{"formula": "Ba₂SiTe₂S₂", "sg": "P2₁/m", "case": "(101̄) face", "xc": "HSE06, as a correction to r2SCAN+rVV10", "ionisation potential at the HSE06 level [eV]": 4.43, "depth of the HSE06 conduction band edge below the vacuum level at the most stable surface [eV]": 2.14}
{"formula": "CsMg₄P₃", "sg": "P4/mmm", "case": "(001) face, atoms: as cut, against: water", "xc": "HSE06, as a correction to r2SCAN+rVV10", "ionisation potential at the HSE06 level [eV]": 1.92, "EA (HSE06) [eV]": -0.10}